| Compound | Space group | System | Functional | Remark | Result |
|---|---|---|---|---|---|
| amorphous In-Zn oxide (In:Zn = 2:1) | - | In atom (bonded to 5 O at 2.05 to 2.23 Å), defect-free, quenched sample 3 | DFT-r2SCAN | such values missed their lab check, which had only other elements; a learned potential made the glass | quadrupole coupling C_Q of ¹¹⁵In -223 MHz; field-gradient asymmetry η 0.56 |
| beta-Si3N4 | - | germanium replacing silicon neighboring a hydrogen interstitial, μ_tot(q = -2) = 1 μB, μ_tot(q = -3) = 0 μB, q = -3 in a metastable atomic configuration | DFT-r2SCAN | it has rearranged away from the named sites; one charge is never the lowest (negative U); the pair isn't bound at some charges; one charge would lose its carrier to a band; such barriers missed their lab check, and real ones can be far lower | classical capture barrier from the configuration-coordinate curves (electron capture at charge -2) 0.33 eV; Marcus capture barrier (electron capture at charge -2) 0.32 eV |
| reaction Al(CH3CH(CH2)CH3)2(Cp)* → Al(CH3CH(CH2)CH3)(Cp)* + CH3CH(CH2)CH3* on Al/Cu-terminated θ-CuAl2(101) | - | - | RPBE//rev-vdW-DF2 | this method puts whole depositions too far uphill | reaction energy (each species adsorbed separately) -0.28 eV |
| reactant complex of the gas-phase protolysis WH2Cp2 + H2O2 → WH(OOH)Cp2 + H2 | - | multiplicity = 1 | PBE0-D3(BJ)//ωB97X-D3(BJ) | not checked against measurements | enthalpy at 298 K relative to the separated reactants -34.8 kJ/mol |
| hydroxylated monoclinic HfO2(-111) slab carrying 2.3 bridging and 2.3 terminal OH groups per square nanometer | - | band of the antisymmetric Hf-O stretch of O bonded to three Hf and Mo (mixed with the Mo-O stretch of O bonded to three Hf and Mo; the highest in wavenumber of 3 such; one mode per cell) at the reacting site after the step O-MoF5* + H2O → O-MoF4(OH)* + HF (earlier: MoF6 binds at O-H and loses F as HF), computational cell 1.3 nm² in area | DFT-PBEsol | such values missed their lab check in r2SCAN+rVV10; other bonds also changed, which the equation doesn't show; the product may have lower forms; less sure, as it couples to atoms that were held | harmonic wavenumber 556 cm-1 |
| interstitial O near the interface of orthorhombic Hf0.5Zr0.5O2(100) on amorphous SiO2 | - | 1.2 Å into the amorphous SiO2 from interface 1, bonded to 1 O + 1 Si at charge +2, bonded to 1 Hf + 1 Si at charge -2, Fermi level at the VBM of orthorhombic Hf0.5Zr0.5O2, against O2 molecules | DFT-r2SCAN | one site in one model; not converged with the cell's size; not checked against measurements | formation energy (charge -2) 3.88 eV |
| W2C | #162 | manganese diffusion by exchange with a vacancy, on the W sublattice, in a pair with one W vacancy | optB86b-vdW on r²SCAN geometries | - | magnetic moment of Mn (in the lowest state) 2.20 μB |
| zinc-blende ZnS | F-43m | Ti on Zn's site, in its lowest form at each charge | DD-r²SCAN | not checked against measurements | relaxation volume (charge +2, Fermi level at the valence band top) 13.3 Å³; relaxation volume (charge +2, Fermi level at the conduction band bottom) 33.0 Å³; slope of the formation energy with tensile biaxial strain in the (001) plane (charge +2, Fermi level at the valence band top) -53 meV/%; slope of the formation energy with tensile strain under uniaxial stress along [110] (charge +2, Fermi level at the valence band top) -27 meV/% |